DFT-HSE06 run on m-ZrO2, N_i center, charge 0, spin 1/2, about C1 symmetry, nucleus: N with 1 O at 1.38 Å and 3 Zr at 2.20 to 2.74 Å, part of the defect and with the most spin (remark: this charge is never the stable one) finished: local p-channel spin population (PAW-sphere projection) = 0.477 electrons
HSE06-D3(BJ)//r2SCAN+rVV10 run on clean β-Si3N4(0001) surface, etch step CH2F2(g) → CH2F (on 1 N) + F (on 1 Si) (CH2F2 breaking its C-F bond), simulation box with 1.50 nm² in-plane area (remark: not checked against measurements; the surface is metastable, as it has a lower form) finished: reactant adsorption energy (negative if bound) = -1.01 eV, reaction energy from separated reactants to product = -3.34 eV